First-principles data

| formula | symmetry | case | method | remark | result |
|---|---|---|---|---|---|
| molybdenum mononitride | Pnma, #62 | V_Mo–Cl complex | r2SCAN+rVV10 on rescaled r2SCAN geometries | not checked against measurements; the small cell strains the interstitial, raising its energy | log10 of the vacancies per host atom needed to trap half of the Cl (100 °C) -29.7; log10 of the vacancies per host atom needed to trap half of the Cl (400 °C) -16.7; log10 of the vacancies per host atom needed to trap half of the Cl (800 °C) -10.6 |
| scandium trialuminide | Pm-3m, #221 | Cd diffusion by exchange with a vacancy, substitutional on the Al site, paired with V_Al | PBEsol on r2SCAN geometries | not checked against measurements; activation energies built on it missed their lab check | migration barrier (in all three dimensions) 1.00 eV; top of the highest hop in which the guest moves (above the lowest guest-vacancy pair) 0.84 eV |
| pristine (111) facet of Ir | - | ordered monolayer of the thiol C11H24OS (R-SH → RS* + ½ H2, R = 11-hydroxyundecyl), packing density 5.24 molecules/nm², 1 per supercell | rev-vdW-DF2 | this kind of calculation missed its lab check; such tilts were far too large | tilt of the tails from the surface normal 26 degrees |
| zinc-blende GaP | F-43m | Pd on Ga's site, net spin 2 μB at charge -1 and 1 μB at charge -2 | r2SCAN + one-dimensional multiphonon theory with HSE06 coupling | the spin is unsure; from an extrapolated curve; other routes probably dominate; such values missed their lab check badly, and real capture can be far faster | direct multiphonon capture cross-section at 300 K (electron capture at charge -1) 1.1e-22 cm² |